DFT results

Sr2Al2SiO7 [Cmm2] | r2SCAN meta-GGA | B_0 103 GPa
santarosaite (copper(II) metaborate) | r2SCAN meta-GGA | B_0 190 GPa
Zn7FeTa8O28 [P1] | r2SCAN meta-GGA | B_0 131 GPa
hexagonal close-packed zirconium | r²SCAN+rVV10 | B_0 97 GPa [experimental value: bulk modulus 91 GPa (polycrystal, crystal bar)]